Simulation summary

Q: What does optB86b-vdW give for the Ni_Fe defect in NaFe₄Sb₁₂ skutterudite (25% Ni doping)?
A: The mean density of states in a window of roughly ±0.4 eV centred on E_F is 0.615 states/eV per atom, the DOS spin polarization near E_F is -28.10 %, the M_tot per cell is 1.022 Bohr magnetons and the max. atomic spin moment m_s is 0.358 Bohr magnetons.

Q: What does AM05 give for Pd₆Te₅Se (R32, #155)?
A: The mean density of states in a window of roughly ±0.4 eV centred on E_F is 0.525 states/eV per atom.

Task: estimate the PW91 result for the Au_Ni defect in ε-FeSi-type NiSi (25% Au doping).
Answer: mean density of states in a window of roughly ±0.4 eV centred on E_F 0.408 states/eV per atom

Task: estimate the MS2 result for WSiC2 (P63mc).
Answer: mean density of states in a window of roughly ±0.4 eV centred on E_F 0.437 states/eV per atom

Task: estimate the GGA-PBE result for vaesite (NiS₂).
Answer: mean density of states in a window of roughly ±0.4 eV centred on E_F 0.717 states/eV per atom

Q: What does GGA-PBE give for the Sb_Mo defect in ordered W₀.₅Mo₀.₅N (P3m1, #156) (11.1% Sb doping)?
A: The mean density of states in a window of roughly ±0.4 eV centred on E_F is 0.562 states/eV per atom.

Q: What does GGA-PBE give for the Zr_Nb defect in Sc-Ta-Nb-Re compound ScTaNb₂Re₂ (Imm2, #44) (12.5% Zr doping)?
A: The mean density of states in a window of roughly ±0.4 eV centred on E_F is 0.565 states/eV per atom.

Task: estimate the PW91 result for the Mo-Cu-Ni-Al compound Mo₂CuNiAl₈ (P4/mmm, #123).
Answer: mean density of states in a window of roughly ±0.4 eV centred on E_F 0.194 states/eV per atom

Q: What does GGA-PBEsol give for Ge₃Si₂C₃ (P3m1, #156)?
A: The mean density of states in a window of roughly ±0.4 eV centred on E_F is 0.128 states/eV per atom.

Task: estimate the DFT-LDA result for As substituting for Se (next to 3 W) in TaWSe4 (P-6m2) (under +0.5% of biaxial strain in the (0001) plane, 25% As).
Answer: mean density of states in a window of roughly ±0.4 eV centred on E_F 0.630 states/eV per atom

Task: estimate the PW91 result for Hg2PbSn (Cmmm).
Answer: mean density of states in a window of roughly ±0.4 eV centred on E_F 0.434 states/eV per atom

Task: estimate the TPSS result for the manganese iron silicide Mn₃Fe₃Si₂ (P6̄m2, #187).
Answer: mean density of states in a window of roughly ±0.4 eV centred on E_F 0.928 states/eV per atom, DOS spin polarization near E_F -6.67 % and max. atomic spin moment m_s 1.520 Bohr magnetons

Q: What does GGA-PBEsol give for the Zr_Se× defect in ZrTaSe₂Te₂ (P2/m, #10) (cell size N_atoms = 24)?
A: The mean density of states in a window of roughly ±0.4 eV centred on E_F is 0.531 states/eV per atom.

Q: What does WC give for the Sn_Tl defect in lithium thallium germanide LiTlGe (P6₃mc, #186) (25% Sn doping)?
A: The mean density of states in a window of roughly ±0.4 eV centred on E_F is 0.291 states/eV per atom.

Q: What does RPBE give for the titanium molybdenum aluminum carbide Ti₃Mo₃Al₂C₄ (P3m1, #156)?
A: The mean density of states in a window of roughly ±0.4 eV centred on E_F is 0.441 states/eV per atom.

Task: estimate the PBE+D3(BJ) result for the Bi_Sn defect in tin phosphide SnP (P3̄m1, #164) (sublattice concentration 1/18).
Answer: mean density of states in a window of roughly ±0.4 eV centred on E_F 0.230 states/eV per atom

Q: What does r²SCAN give for ordered Mo₀.₅W₀.₅FeGa₂Ge₂ (I4̄2m, #121)?
A: The mean density of states in a window of roughly ±0.4 eV centred on E_F is 0.343 states/eV per atom, the DOS spin polarization near E_F is -36.37 % and the max. atomic spin moment m_s is 2.182 Bohr magnetons.

Task: estimate the GGA-PBE result for the N_O defect in copper oxide CuO (P4₂/mmc, #131) (sublattice concentration 1/16).
Answer: mean density of states in a window of roughly ±0.4 eV centred on E_F 0.553 states/eV per atom

Task: estimate the r²SCAN result for cubic ReO3 (Pm-3m) (remark: doubtful).
Answer: mean density of states in a window of roughly ±0.4 eV centred on E_F 0.250 states/eV per atom

Task: estimate the GGA-PBEsol result for the V_As× defect in calcium aluminum arsenide CaAlAs (P3m1, #156) (cell size N_atoms = 27).
Answer: mean density of states in a window of roughly ±0.4 eV centred on E_F 0.235 states/eV per atom

Task: estimate the optB86b-vdW result for the N_C defect in rock-salt GeC (sublattice concentration 1/16).
Answer: mean density of states in a window of roughly ±0.4 eV centred on E_F 0.319 states/eV per atom

Q: What does WC give for NiB (Cmcm)?
A: The mean density of states in a window of roughly ±0.4 eV centred on E_F is 0.332 states/eV per atom.

Q: What does DFT-LDA give for the V_P× defect in CdSnPAs (R3m, #160) (cell size N_atoms = 28)?
A: The mean density of states in a window of roughly ±0.4 eV centred on E_F is 0.303 states/eV per atom.

Q: What does r²SCAN give for the V_Ti× defect (site 1 of 3) in Ti-Nb-Ru compound Ti₅NbRu₆ (I4/mmm, #139) (cell size N_atoms = 24) (remark: doubtful)?
A: The mean density of states in a window of roughly ±0.4 eV centred on E_F is 0.323 states/eV per atom.